1. indium oxybromide (No. 59): HSE06+D3 calculated direct band gap 3.61 eV, ρ 5.63 g/cm^3, energy above the convex hull of competing phases 1 meV atom⁻¹
2. yttrium mercury selenide (Y2HgSe4) (No. 164): r²SCAN+rVV10 calculated direct band gap 1.34 eV